Simulation summary

According to r²SCAN, LiMgAlMo3O12 (space group P-1) has a theoretical Kane energy of the transition across the least direct gap of 0.00 eV.
At the r²SCAN level, LuAlO3 (space group Pnma) shows a theoretical Kane energy of the transition across the least direct gap of 2.43 eV.
At the r2SCAN+rVV10 level, Mg3SeS2 (space group Cc) shows a theoretical Kane energy of the transition across the least direct gap of 3.52 eV.
According to r²SCAN, AgPtPS2 (space group Cmc2_1) has a theoretical Kane energy of the transition across the least direct gap of 0.83 eV.